Computed values

Calculations on NaNbN2 (R-3m) (+2% biaxial strain in the (0001) plane) with PET-MAD-S 1.6 (machine-learned potential) yield a volume of 12.3 Å³/atom.
With HSE06@PBE, we obtain for wurtzite ZnSe (P6_3mc) (under 2 GPa) a theoretical smallest direct gap of 2.483 eV. Experimentally, ZnSe (wurtzite, P63mc) at ambient pressure has a band gap of 2.83 eV (300 K, direct).
Calculations on MoNb3Se8 (Pmm2) (biaxial ε_∥ = -1.5%, (010) plane) with rev-vdW-DF2 yield a mean in-plane stress, positive in tension of -2.508 GPa.
Calculations on PtSSe (C2/m) (ε_[001] = -1.5%, uniaxial) with PBE+D3(BJ) yield a lattice constant a of 11.62 Å, a lattice constant b of 3.683 Å, a lattice constant c of 6.250 Å, a density of 9.023 g/cm³, a mean distance to the nearest neighbour of 2.427 Å and a shortest distance from S to its first shell of neighbours of 2.377 Å.
With PET-OMat-S (machine-learned potential), we obtain for Pd5PtGe2Si (Pm) (remark: without LO-TO splitting) a highest zone-center phonon frequency of 323 cm-1.
Calculations on TaNbCo4 (P-6m2) with PET-OMat-S (machine-learned potential) (remark: without LO-TO splitting) yield a highest zone-center phonon frequency of 356 cm-1.
Calculations on NiPt2IrSi2 (R-3m) with DFT (LDA) yield a volume of 14.5 Å³/atom.
With DFT-PBEsol, we obtain for ZnNiW6 (Pm-3) a density of 17.29 g/cm³, a mean distance to the nearest neighbour of 2.523 Å, a lattice constant a of 4.903 Å and a mean distance from the W site to its 14 nearest neighbours of 2.849 Å.
With DFT (LDA), we obtain for InBNAs (Pmm2) a formation energy of -0.28 eV/atom.
With DFT-PBE, we obtain for CaCNSb (R3m) a volume of 24.3 Å³/atom.
With PW91, we obtain for Sn2MgCd3O8 (Pm) (biaxial ε_∥ = +2%, (100) plane) a mean electron effective mass of 0.17 m_e.
With WC, we obtain for KRbBi2F8 (P2/m) a volume of 17.4 Å³/atom.